Formula  Space group  System  Functional  Result  measured
CoNiSi4  C2/m  +1.5% uniaxial strain along [001]  DFT (PBE)  volume 13.1 Å³/atom  -
CsCl-type MgAu  -  +1.5% biaxial strain in the (111) plane  DFT (PBE)  lattice constant a 3.326 Å; density 9.986 g/cm³; mean distance to the nearest neighbour 2.835 Å; shortest distance from Au to its first shell of neighbours 2.835 Å; longest distance from Au to its first shell of neighbours 2.896 Å; strain normal to the (111) plane -0.909 %  unstrained MgAu (CsCl type (B2), Pm-3m): a = 3.266 Å